Calculated properties

compound  space group  functional  result
Mg<sub>2</sub>GaTaN<sub>4</sub>  Pmn2<sub>1</sub>  DFT-r2SCAN  RMS atomic displacement (Mg, a axis, 298 K) 0.071 Å; RMS atomic displacement (Mg, b axis, 298 K) 0.070 Å; 298 K rms displacement ⟨u_c²⟩^(1/2) of magnesium atoms 0.080 Å; RMS atomic displacement (Ga, a axis, 298 K) 0.063 Å; RMS atomic displacement (Ga, b axis, 298 K) 0.065 Å; 298 K rms displacement ⟨u_c²⟩^(1/2) of gallium atoms 0.068 Å
BaPd(PO<sub>4</sub>)<sub>2</sub>  R-3  DFT-r2SCAN  298 K rms displacement ⟨u_c²⟩^(1/2) of oxygen atoms 0.103 Å; 298 K rms displacement ⟨u_⊥c²⟩^(1/2) of oxygen atoms 0.085 Å
AgMn2InSe4  I-42m  r2SCAN+rVV10  298 K rms displacement ⟨u_c²⟩^(1/2) of silver atoms 0.192 Å; 298 K rms displacement ⟨u_⊥c²⟩^(1/2) of silver atoms 0.187 Å; 298 K rms displacement ⟨u_c²⟩^(1/2) of manganese atoms 0.140 Å; 298 K rms displacement ⟨u_⊥c²⟩^(1/2) of manganese atoms 0.140 Å; 298 K rms displacement ⟨u_c²⟩^(1/2) of indium atoms 0.127 Å; 298 K rms displacement ⟨u_⊥c²⟩^(1/2) of indium atoms 0.134 Å
KTbGeS<sub>4</sub>  P2<sub>1</sub>  r2SCAN+rVV10  RMS atomic displacement (Ge, a axis, 298 K) 0.092 Å; RMS atomic displacement (Ge, b axis, 298 K) 0.101 Å; 298 K rms displacement ⟨u_c²⟩^(1/2) of germanium atoms 0.107 Å; RMS atomic displacement (S, a axis, 298 K) 0.108 Å; RMS atomic displacement (S, b axis, 298 K) 0.121 Å; 298 K rms displacement ⟨u_c²⟩^(1/2) of sulfur atoms 0.114 Å
coesite (SiO<sub>2</sub>)  C2/c  DFT-r2SCAN  RMS atomic displacement (Si, a axis, 298 K) 0.068 Å; RMS atomic displacement (Si, b axis, 298 K) 0.065 Å; 298 K rms displacement ⟨u_c²⟩^(1/2) of silicon atoms 0.070 Å; RMS atomic displacement (O, a axis, 298 K) 0.094 Å; RMS atomic displacement (O, b axis, 298 K) 0.091 Å; 298 K rms displacement ⟨u_c²⟩^(1/2) of oxygen atoms 0.095 Å
AuInTe<sub>2</sub>  I-42m  r2SCAN+rVV10  298 K rms displacement ⟨u_c²⟩^(1/2) of gold atoms 0.155 Å; 298 K rms displacement ⟨u_⊥c²⟩^(1/2) of gold atoms 0.166 Å; 298 K rms displacement ⟨u_c²⟩^(1/2) of indium atoms 0.179 Å; 298 K rms displacement ⟨u_⊥c²⟩^(1/2) of indium atoms 0.149 Å; 298 K rms displacement ⟨u_c²⟩^(1/2) of tellurium atoms 0.160 Å; 298 K rms displacement ⟨u_⊥c²⟩^(1/2) of tellurium atoms 0.146 Å
Mg<sub>5</sub>(BO<sub>3</sub>)<sub>3</sub>F  Pnma  DFT-r2SCAN  RMS atomic displacement (O, a axis, 298 K) 0.075 Å; RMS atomic displacement (O, b axis, 298 K) 0.072 Å; 298 K rms displacement ⟨u_c²⟩^(1/2) of oxygen atoms 0.065 Å; RMS atomic displacement (F, a axis, 298 K) 0.082 Å; RMS atomic displacement (F, b axis, 298 K) 0.076 Å; 298 K rms displacement ⟨u_c²⟩^(1/2) of fluorine atoms 0.089 Å
CuBSe<sub>2</sub>  Pna2<sub>1</sub>  DFT-r2SCAN  RMS atomic displacement (Se, a axis, 298 K) 0.076 Å; RMS atomic displacement (Se, b axis, 298 K) 0.073 Å; 298 K rms displacement ⟨u_c²⟩^(1/2) of selenium atoms 0.071 Å
SrAl<sub>2</sub>O<sub>4</sub>  P6<sub>3</sub>  DFT-r2SCAN  298 K rms displacement ⟨u_c²⟩^(1/2) of strontium atoms 0.098 Å; 298 K rms displacement ⟨u_⊥c²⟩^(1/2) of strontium atoms 0.096 Å; 298 K rms displacement ⟨u_c²⟩^(1/2) of aluminum atoms 0.080 Å; 298 K rms displacement ⟨u_⊥c²⟩^(1/2) of aluminum atoms 0.073 Å; 298 K rms displacement ⟨u_c²⟩^(1/2) of oxygen atoms 0.116 Å; 298 K rms displacement ⟨u_⊥c²⟩^(1/2) of oxygen atoms 0.101 Å
HfTi<sub>2</sub>Pd<sub>4</sub>Sb<sub>4</sub>  I-42m  DFT-r2SCAN  298 K rms displacement ⟨u_c²⟩^(1/2) of antimony atoms 0.078 Å; 298 K rms displacement ⟨u_⊥c²⟩^(1/2) of antimony atoms 0.079 Å
ZrMo<sub>2</sub>O<sub>8</sub>  C2/m  r2SCAN+rVV10  RMS atomic displacement (Zr, a axis, 298 K) 0.103 Å; RMS atomic displacement (Zr, b axis, 298 K) 0.079 Å; 298 K rms displacement ⟨u_c²⟩^(1/2) of zirconium atoms 0.126 Å; RMS atomic displacement (Mo, a axis, 298 K) 0.113 Å; RMS atomic displacement (Mo, b axis, 298 K) 0.079 Å; 298 K rms displacement ⟨u_c²⟩^(1/2) of molybdenum atoms 0.109 Å
ZnSeO<sub>4</sub>  Cmcm  DFT-r2SCAN  RMS atomic displacement (Zn, a axis, 298 K) 0.110 Å; RMS atomic displacement (Zn, b axis, 298 K) 0.088 Å; 298 K rms displacement ⟨u_c²⟩^(1/2) of zinc atoms 0.090 Å; RMS atomic displacement (Se, a axis, 298 K) 0.067 Å; RMS atomic displacement (Se, b axis, 298 K) 0.073 Å; 298 K rms displacement ⟨u_c²⟩^(1/2) of selenium atoms 0.083 Å
Hf<sub>2</sub>S  P6<sub>3</sub>/mmc  DFT-r2SCAN  298 K rms displacement ⟨u_c²⟩^(1/2) of hafnium atoms 0.057 Å; 298 K rms displacement ⟨u_⊥c²⟩^(1/2) of hafnium atoms 0.064 Å; 298 K rms displacement ⟨u_c²⟩^(1/2) of sulfur atoms 0.066 Å; 298 K rms displacement ⟨u_⊥c²⟩^(1/2) of sulfur atoms 0.066 Å
NbRhSi  Pnma  DFT-r2SCAN  RMS atomic displacement (Si, a axis, 298 K) 0.062 Å; RMS atomic displacement (Si, b axis, 298 K) 0.059 Å; 298 K rms displacement ⟨u_c²⟩^(1/2) of silicon atoms 0.063 Å
BaY2Si2O7F2  P-1  DFT-r2SCAN  RMS atomic displacement (Ba, a axis, 298 K) 0.085 Å; RMS atomic displacement (Ba, b axis, 298 K) 0.077 Å; 298 K rms displacement ⟨u_c²⟩^(1/2) of barium atoms 0.084 Å; RMS atomic displacement (Y, a axis, 298 K) 0.072 Å; RMS atomic displacement (Y, b axis, 298 K) 0.069 Å; 298 K rms displacement ⟨u_c²⟩^(1/2) of yttrium atoms 0.064 Å
Rb<sub>2</sub>S<sub>2</sub>  P-62m  r2SCAN+rVV10  298 K rms displacement ⟨u_c²⟩^(1/2) of rubidium atoms 0.171 Å; 298 K rms displacement ⟨u_⊥c²⟩^(1/2) of rubidium atoms 0.154 Å; 298 K rms displacement ⟨u_c²⟩^(1/2) of sulfur atoms 0.149 Å; 298 K rms displacement ⟨u_⊥c²⟩^(1/2) of sulfur atoms 0.161 Å
Mg<sub>3</sub>TeO<sub>6</sub>  R3  DFT-r2SCAN  298 K rms displacement ⟨u_c²⟩^(1/2) of magnesium atoms 0.075 Å; 298 K rms displacement ⟨u_⊥c²⟩^(1/2) of magnesium atoms 0.069 Å; 298 K rms displacement ⟨u_c²⟩^(1/2) of tellurium atoms 0.051 Å; 298 K rms displacement ⟨u_⊥c²⟩^(1/2) of tellurium atoms 0.050 Å; 298 K rms displacement ⟨u_c²⟩^(1/2) of oxygen atoms 0.073 Å; 298 K rms displacement ⟨u_⊥c²⟩^(1/2) of oxygen atoms 0.069 Å
CuMgCoF6  C2/c  r2SCAN+U  RMS atomic displacement (Co, a axis, 298 K) 0.083 Å; RMS atomic displacement (Co, b axis, 298 K) 0.079 Å; 298 K rms displacement ⟨u_c²⟩^(1/2) of cobalt atoms 0.101 Å; RMS atomic displacement (F, a axis, 298 K) 0.105 Å; RMS atomic displacement (F, b axis, 298 K) 0.100 Å; 298 K rms displacement ⟨u_c²⟩^(1/2) of fluorine atoms 0.104 Å
GaAl4P5  Imm2  DFT-r2SCAN  RMS atomic displacement (Ga, a axis, 298 K) 0.083 Å; RMS atomic displacement (Ga, b axis, 298 K) 0.085 Å; 298 K rms displacement ⟨u_c²⟩^(1/2) of gallium atoms 0.084 Å; RMS atomic displacement (Al, a axis, 298 K) 0.083 Å; RMS atomic displacement (Al, b axis, 298 K) 0.084 Å; 298 K rms displacement ⟨u_c²⟩^(1/2) of aluminum atoms 0.084 Å
KZn(CO3)F  P-6c2  DFT-r2SCAN  298 K rms displacement ⟨u_c²⟩^(1/2) of potassium atoms 0.108 Å; 298 K rms displacement ⟨u_⊥c²⟩^(1/2) of potassium atoms 0.129 Å; 298 K rms displacement ⟨u_c²⟩^(1/2) of zinc atoms 0.099 Å; 298 K rms displacement ⟨u_⊥c²⟩^(1/2) of zinc atoms 0.093 Å; 298 K rms displacement ⟨u_c²⟩^(1/2) of carbon atoms 0.100 Å; 298 K rms displacement ⟨u_⊥c²⟩^(1/2) of carbon atoms 0.084 Å
MnAlO(PO<sub>4</sub>)  P2<sub>1</sub>/c  r2SCAN+U  RMS atomic displacement (P, a axis, 298 K) 0.073 Å; RMS atomic displacement (P, b axis, 298 K) 0.069 Å; 298 K rms displacement ⟨u_c²⟩^(1/2) of phosphorus atoms 0.080 Å; RMS atomic displacement (O, a axis, 298 K) 0.102 Å; RMS atomic displacement (O, b axis, 298 K) 0.094 Å; 298 K rms displacement ⟨u_c²⟩^(1/2) of oxygen atoms 0.101 Å
CuAl<sub>2</sub>Cr<sub>3</sub>Se<sub>8</sub>  R3m  DFT-r2SCAN  298 K rms displacement ⟨u_c²⟩^(1/2) of copper atoms 0.105 Å; 298 K rms displacement ⟨u_⊥c²⟩^(1/2) of copper atoms 0.105 Å; 298 K rms displacement ⟨u_c²⟩^(1/2) of aluminum atoms 0.085 Å; 298 K rms displacement ⟨u_⊥c²⟩^(1/2) of aluminum atoms 0.091 Å; 298 K rms displacement ⟨u_c²⟩^(1/2) of chromium atoms 0.079 Å; 298 K rms displacement ⟨u_⊥c²⟩^(1/2) of chromium atoms 0.079 Å
MnSi(BO3)2  R-3  r2SCAN+U  298 K rms displacement ⟨u_c²⟩^(1/2) of oxygen atoms 0.076 Å; 298 K rms displacement ⟨u_⊥c²⟩^(1/2) of oxygen atoms 0.061 Å
ZnAs<sub>2</sub>O<sub>4</sub>  P2<sub>1</sub>/c  r2SCAN+rVV10  RMS atomic displacement (Zn, a axis, 298 K) 0.117 Å; RMS atomic displacement (Zn, b axis, 298 K) 0.107 Å; 298 K rms displacement ⟨u_c²⟩^(1/2) of zinc atoms 0.112 Å; RMS atomic displacement (As, a axis, 298 K) 0.101 Å; RMS atomic displacement (As, b axis, 298 K) 0.102 Å; 298 K rms displacement ⟨u_c²⟩^(1/2) of arsenic atoms 0.106 Å